compound & space group & functional & result \\
\hline
GdMgAlSiN4 & No. 82 & hybrid DFT (HSE06) & calculated least direct gap 4.70 eV; density 5.27 g/cm³; energy above competing phases 119 meV/atom \\
Al2GeSb2SiO12 & No. 35 & hybrid DFT (HSE06) & calculated least direct gap 4.27 eV; calculated band gap with spin-orbit coupling 4.28 eV \\